Simulation summary

We ran r2SCAN+rVV10 on the perovskite polymorph of CaTiO3 ((110) film at +2% biaxial strain, space group Pna21) (remark: not checked against measurements) and found that its average distance from Ca to its bonded neighbors is 2.476 Å, its shortest Ca–ligand distance is 2.337 Å, its effective coordination number of Ca is 7.6, its Δr_max(Ca) from the ideal site is 0.27 Å, its average distance from Ti to its bonded neighbors is 1.956 Å and its shortest Ti–ligand distance is 1.880 Å.